Simulation summary

r2SCAN run on Ca2RuIrGe2 (Ibam) finished: Ge 4p PDOS per atom integrated over occupied states = 3.3, DOS-weighted average of E − E_F over occupied Ge 4p states = -3.38 eV